First-principles data

At the B3LYP level, Ca₂HfZrS₆ (space group R3) (P = 8 GPa) shows a computed VBM–CBM gap of 2.74 eV.
According to PBEsol, ordered Ta₀.₅Nb₀.₅Ru (space group P4/mmm) (-3% isotropic strain within the (100) plane) has a volume per atom of 15.2 Å3/atom.